{"compound": "hexagonal cesium magnesium trichloride", "space_group": "P6_3/mmc", "system": "(0001) plane strained biaxially by -0.5%", "method": "PBE", "lattice constant a [Å]": 7.410, "lattice constant c [Å]": 6.263, "density [g/cm³]": 2.939, "mean distance to the nearest neighbour [Å]": 2.756, "shortest distance from Cs to its first shell of neighbours [Å]": 3.709, "longest distance from Cs to its first shell of neighbours [Å]": 3.889, "lab value": "unstrained CsMgCl3 (hexagonal, CsNiCl3 type, P63/mmc): a = 7.269, c = 6.187 Å (single crystal, X-ray diffraction), density = 3.09 g/cm³ (single crystal, X-ray density)"}
{"compound": "Al2AsInP2", "space_group": "P3m1", "system": "applied [1-100]–[11-20] shear of +2.25%", "method": "PBE", "hole mass (harmonic mean over directions) [m_e]": 0.217, "energy relative to the unstrained cell [meV/atom]": 1.525, "shear stress [GPa]": 0.927}
{"compound": "CsK3Mn2F12", "space_group": "P-4m2", "method": "PBE+U", "volume [Å³/atom]": 17.7}
{"compound": "Ge3Si12Sn", "space_group": "R3m", "system": "(0001) plane strained biaxially by +0.75%", "method": "r2SCAN", "volume [Å³/atom]": 21.6}